Computed values

- Zr$_3$Si$_3$N$_8$ [C2]: GLLB-SC (remark: doubtful) hole mass (harmonic mean over directions) 1.881 m_e
- HfGeSiO6 [P2]: HSE06@PBE theoretical band gap 6.14 eV
- Al$_2$Cu$_9$Ru [P$\bar{3}$m1]: DFT (r2SCAN) lattice constant a 4.093 Å, lattice constant c 10.02 Å, density 8.305 g/cm³, mean distance to the nearest neighbour 2.477 Å, shortest distance from Cu to its first shell of neighbours 2.452 Å, longest distance from Cu to its first shell of neighbours 2.899 Å
- In$_4$O$_4$SeS [P$\bar{6}$m2], +1% biaxial strain in the (0001) plane: AM05 energy relative to the unstrained cell 1.757 meV/atom, mean in-plane stress, positive in tension 1.796 GPa
- VLiF$_4$ [I4$_1$/a], spins ferromagnetic: DFT (PBEsol) (remark: doubtful) theoretical band gap 0.95 eV
- Nb$_2$MoN$_3$ [P$\bar{3}$m1]: DFT (PBEsol) density of states within about 0.4 eV of the Fermi level 0.591 states/eV per atom
- AlGaNSb [Pmm2]: PET-OMat-S (machine-learned potential) bulk modulus 67 GPa
- GeS [R3m], -1.5% biaxial strain in the (0001) plane: MACE-MPA-0 (machine-learned potential) (remark: doubtful: it relaxed to a cell whose proportions differ from the given one's by over 8%; without LO-TO splitting) highest zone-center phonon frequency 224 cm-1
- GaScO$_3$ [R32]: WC theoretical smallest direct gap 3.919 eV
- YScGa2O6 [P-3m1]: WC theoretical smallest direct gap 2.892 eV
- Si$_2$GeO$_6$ [C2]: GW (G0W0@PBE) theoretical smallest direct gap 7.902 eV
- ordered HgS$_{0.5}$Se$_{0.5}$ [P3m1], -1% uniaxial strain along [0001]: PBE0 theoretical smallest direct gap 0.517 eV
- NbMoS4, sheet, -1% biaxial strain in its plane: MS2 density of states within about 0.2 eV of the Fermi level 0.454 states/eV per atom
- NbLi$_2$AsO$_6$ [R3]: HSE06@PBE theoretical band gap 4.62 eV
- HgCdCe$_2$O$_6$ [R32]: DFT (PBEsol) theoretical smallest direct gap 2.038 eV
- YLu [P$\bar{6}$m2]: WC density of states within about 0.2 eV of the Fermi level 1.754 states/eV per atom, mean Fermi velocity 2.879 10⁵ m/s
- FeAuTe$_2$ [P$\bar{3}$m1]: PET-OMat-S (machine-learned potential) bulk modulus 62 GPa
- WSTe [R3m]: HSE06@PBE theoretical band gap 0.90 eV
- NiCuZn2 [Pmmm]: DFT (r2SCAN) volume 12.0 Å³/atom
- GaScCu$_2$O$_4$ [P$\bar{3}$m1]: DFT (PBEsol) lowest optical phonon at the zone centre (negative if imaginary) 42.96 cm⁻¹, mean electronic relative permittivity 6.064, long-wavelength refractive index (mean over directions) 2.463
- ordered Hf$_{0.5}$Zr$_{0.5}$N [P4/mmm], +2% uniaxial strain along [100]: DFT (PBEsol) volume 11.7 Å³/atom
- PtPdTe$_2$ [P$\bar{3}$m1], +2.4% uniaxial strain along [1-100], other dimensions held: DFT (PBEsol) density of states within about 0.2 eV of the Fermi level 0.530 states/eV per atom, energy relative to the unstrained cell 5.410 meV/atom, uniaxial stress, positive in tension 3.539 GPa
- SnGeSi$_2$O$_8$ [Imm2], +1.5% uniaxial strain along [010], other dimensions held: rigid-ion Morse (force field) energy relative to the unstrained cell 2.794 meV/atom, uniaxial stress, positive in tension 6.107 GPa
- ordered Hf$_{0.5}$Zr$_{0.5}$ [P$\bar{6}$m2], at 1.5 GPa: DFT (PBEsol) change in volume -1.363 %
- TaLi$_2$SbO$_6$ [R$\bar{3}$]: DFT-LDA (remark: doubtful: it includes the strain energy of another functional's geometry) formation energy -2.54 eV/atom
- K2ClBr [R-3m], +1% biaxial strain in the (0001) plane: HSE06@PBE theoretical smallest direct gap 5.710 eV
- InLiO [P4/mmm]: DFT (r2SCAN) volume 13.3 Å³/atom
- SnNiCu$_2$ [F$\bar{4}$3m]: DFT (PBE) elastic constant C44 73.10 GPa, Poisson's ratio (Hill average) 0.410
- ordered Hf$_{0.5}$Ti$_{0.5}$O$_2$ [I4$_1$md]: DFT (PBEsol) lattice constant a 6.681 Å, lattice constant c 6.165 Å, density 7.009 g/cm³, mean distance to the nearest neighbour 1.968 Å, shortest distance from Ti to its first shell of neighbours 1.939 Å, longest distance from Ti to its first shell of neighbours 2.027 Å; vs experiment: Hf0.5Ti0.5O2 (Pbcn): density 7.21 g/cm³
- BiNbLi$_2$O$_6$ [R3], R3 order with 23% unlike pairs: SCAN (remark: doubtful: so small a gap may close between the k-points) theoretical band gap 0.08 eV
- Zr$_2$W$_2$Se$_7$Te [P3m1], on the lattice of W2Mo2Se7Te: rev-vdW-DF2 mean distance to the nearest neighbour 2.608 Å, mean distance from the Zr site to its 6 nearest neighbours 2.642 Å
- ScInO$_3$ [P3m1]: WC (remark: doubtful) hole mass (harmonic mean over directions) 1.299 m_e